{"compound": "Ru9Ni", "space_group": "P-6m2, no. 187", "method": "GFN1-xTB (tight binding)", "cell volume per atom [A^3/atom]": 14}
{"compound": "GaSb5", "space_group": "C2/c, no. 15", "system": "pressurized to 6 GPa", "method": "LDA", "cell volume per atom [A^3/atom]": 24}
{"compound": "Pt5ZnP", "space_group": "P4/mmm, no. 123", "system": "pressurized to 10 GPa", "method": "r2SCAN", "cell volume per atom [A^3/atom]": 14}
{"compound": "Hg3Zn3S4Se2", "space_group": "P3m1", "system": "-1.5% uniaxial strain along [11-20]", "method": "Stillinger-Weber (force field)", "cell volume per atom [A^3/atom]": 23}